r2SCAN meta-GGA gives the 119Sn Mössbauer resonance in orthorhombic strontium tin oxide (Pnma) an isomer shift against CaSnO3 or SnO2 (Sn) of 0.04 mm/s, a quadrupole splitting (Sn) of -0.06 mm/s, a field gradient Vzz (Sn) of 0.74 ×10²¹ V/m² and a field gradient's asymmetry (Sn) of 0.07.

r2SCAN meta-GGA predicts that LaRh<sub>2</sub>Zn<sub>3</sub> (P6/mmm) has an elastic constant (C11) of 145 GPa, an elastic constant (C12) of 91.6 GPa, an elastic constant (C13) of 101 GPa, an elastic constant (C33) of 208 GPa and an elastic constant (C44) of 53.1 GPa.

r2SCAN meta-GGA predicts that MgZr2N (R3m) has a shear modulus of 61.5 GPa, a Young's modulus of 154 GPa, a Poisson ratio of 0.25, a density of 5.05 g/cm³, a hydrostatic bulk modulus of 104 GPa and a universal anisotropy index of 0.38.

r²SCAN+U predicts that K3CeSb2O6 (P-3m1) has a net magnetic moment of 0.1 μB per atom.

r2SCAN meta-GGA predicts that Ag<sub>5</sub>AuZn<sub>4</sub> (C2/m) has a formation energy of 0.0 eV per atom.

r2SCAN meta-GGA gives SrAu(SeO<sub>3</sub>)<sub>2</sub> (C2/c) a sizes of spin moments (with spin-orbit coupling, Au) of 0.46 μB.

In the lab, BaCuO2 (Im-3m) shows a bulk modulus of 114 GPa. r2SCAN meta-GGA predicts that barium cuprate (BaCuO<sub>2</sub>) (P6<sub>3</sub>/mmc) has a log moment slope with log volume of 0.10 and a hydrostatic bulk modulus of 50.7 GPa.

r2SCAN meta-GGA predicts that Nb2Ru3Zn (Cmmm) has an interband ε2 (0.5 eV) of 36, an interband ε2 (0.75 eV) of 31, an interband ε2 (1 eV) of 28, an interband ε2 (1.25 eV) of 28, an interband ε2 (1.5 eV) of 27 and an interband ε2 (2 eV) of 34.

r2SCAN meta-GGA gives Sc<sub>4</sub>RhPdGa<sub>2</sub> (R-3m) a field gradient Vzz (Rh) of 0.78 ×10²¹ V/m², a field gradient's asymmetry (Rh) of 0.00, a field gradient Vzz (Pd) of -0.64 ×10²¹ V/m², a field gradient's asymmetry (Pd) of 0.00, a quadrupole coupling size (Pd) of 10.2 MHz and a highest NQR line (Pd) of 3.06 MHz.

r2SCAN meta-GGA predicts that FeCoRh4Ga2 (P4/mmm) (remark: metallic, and in good metals electrons carry most of the heat) has an electronic thermal conductivity by Wiedemann Franz at 300 K (PBEsol) of 110 W/(m K), a bulk over shear modulus of 2.12, a longitudinal sound speed of 5.84 km/s, a transverse sound speed of 3.14 km/s, a mean sound speed of 3.51 km/s, a Debye temperature of 442 K and a minimum lattice thermal conductivity of 1.2 W/(m K).

r2SCAN meta-GGA gives LiEuYS<sub>3</sub> (C2/m) a volume of 22 Å³ per atom.

r²SCAN+rVV10 predicts that Na3AlTe3 (P21/c) has an elastic constant (C44) of 8.0 GPa, an elastic constant (C55) of 10.5 GPa, an elastic constant (C66) of 6.4 GPa, an elastic constant (C15) of -0.8 GPa, an elastic constant (C25) of 2.7 GPa and an elastic constant (C35) of 0.2 GPa.